A (001)-oriented surface of barium silver oxide BaAg2O2 (I4_1/amd) (terminated by a half layer of Ag, with O beneath) was studied in r²SCAN, where its surface energy equals 0.86 J/m2. Within r²SCAN, a (11-20)-oriented surface of CuHo3S7Si (P6_3) (terminated by Ho (out of HoS), with Ho, S (out of HoS) and S beneath) is found to have a surface energy of 0.98 J/m2.